Task: estimate the r2SCAN+rVV10 result for Ge(SO4)2 in C2/c, No. 15.
Answer: E(VB) − E(VB−1) 0.00 eV

Q: What does r2SCAN give for YCuMgSe3 in Cmcm, No. 63?
A: The E(VB) − E(VB−1) is 0.07 eV.

Q: What does r2SCAN give for Ca4PNSe in Cmcm, No. 63?
A: The E(VB) − E(VB−1) is 0.00 eV.

Q: What does r2SCAN+rVV10 give for MoSe2 in P-6m2?
A: The E(VB) − E(VB−1) is 0.11 eV.

Q: What does r2SCAN give for Na3H2I in Immm, No. 71?
A: The E(VB) − E(VB−1) is 0.20 eV.

Task: estimate the r2SCAN result for BaPm2PtO5 in P4/mbm, No. 127.
Answer: E(VB) − E(VB−1) 0.06 eV

Q: What does r2SCAN+rVV10 give for KSr2SbBr8 in P2/m, No. 10?
A: The E(VB) − E(VB−1) is 0.43 eV.

Task: estimate the r2SCAN result for TiIrCuSn in F-43m, No. 216.
Answer: E(VB) − E(VB−1) 0.00 eV

Q: What does r2SCAN give for Pr3SbO7 in Cmcm, No. 63?
A: The E(VB) − E(VB−1) is 0.02 eV.

Q: What does r2SCAN give for KTbP4O12 in P2_1, No. 4?
A: The E(VB) − E(VB−1) is 0.00 eV.

Q: What does r2SCAN+rVV10 give for C15H12BrN3O in P2_1, No. 4?
A: The E(VB) − E(VB−1) is 0.00 eV.

Task: estimate the r2SCAN+rVV10 result for Hf(HPO3)2 in P-3m1, No. 164.
Answer: E(VB) − E(VB−1) 0.28 eV

Q: What does r2SCAN give for PdSi3P2 in P1, No. 1?
A: The E(VB) − E(VB−1) is 0.25 eV.

Q: What does r2SCAN give for NaTlTeF6 in P-31c?
A: The E(VB) − E(VB−1) is 0.39 eV.

Q: What does r2SCAN+rVV10 give for C6H8ClNO in P21/c?
A: The E(VB) − E(VB−1) is 0.00 eV.

Q: What does r2SCAN give for La2MgSiO6 in R-3, No. 148?
A: The E(VB) − E(VB−1) is 0.24 eV.

Q: What does r2SCAN give for NaGa(SeO4)2 in C2/m, No. 12?
A: The E(VB) − E(VB−1) is 0.27 eV.

Q: What does r2SCAN give for MgMoO4 in P2/c?
A: The E(VB) − E(VB−1) is 0.00 eV.

Q: What does r2SCAN+rVV10 give for Ca2SbF in Cmce, No. 64?
A: The E(VB) − E(VB−1) is 0.82 eV.

Task: estimate the r2SCAN+rVV10 result for C13H16N4O3 in P-1, No. 2.
Answer: E(VB) − E(VB−1) 0.02 eV

Q: What does r2SCAN give for Zn3GaAlSe6 in R3?
A: The E(VB) − E(VB−1) is 0.02 eV.

Task: estimate the r2SCAN+rVV10 result for Sr3SnAt2 in Immm.
Answer: E(VB) − E(VB−1) 0.65 eV

Q: What does r2SCAN give for Li2PrIrH8 in P-3m1, No. 164?
A: The E(VB) − E(VB−1) is 0.83 eV.

Q: What does r2SCAN give for Sn(PO4)F in Pnma?
A: The E(VB) − E(VB−1) is 0.00 eV.